Computed values

r2SCAN run on tetragonal intermetallic U4Co3Ni (space group #115) finished: energy of formation = -0.22 eV per atom